| Formula | Symmetry | Case | Functional | Remark | Lowest E_f (antisite pair) [eV] |
|---|---|---|---|---|---|
| Pr3NiSn2 | Pnma | - | r²SCAN | another defect is cheaper | 1.52 |
| NaScSe2 | R-3m | elements: metals | r2SCAN+rVV10 | - | 1.67 |